{"formula": "Sn₃GeSSe₇", "case": "nanosheet", "xc": "DFT-HSE06", "calculated smallest direct gap [eV]": 1.228}
{"formula": "Mg₂BiSb₃O₁₂", "sg": "Cmm2", "xc": "MACE-MPA-0 (machine-learned potential)", "bulk modulus [GPa]": 148}
{"formula": "K3NaLi4S4", "sg": "P-43m", "xc": "PET-OMAD-S+D3(BJ) (machine-learned potential)", "energy of formation [eV/atom]": -1.12}
{"formula": "W₃NbO₈", "sg": "P2/m", "xc": "DFT-PBE", "lattice constant a [Å]": 4.998, "lattice constant b [Å]": 2.745, "lattice constant c [Å]": 10.00, "density [g/cm³]": 9.352, "mean distance to the nearest neighbour [Å]": 1.990, "β of the conventional cell [°]": 90.19}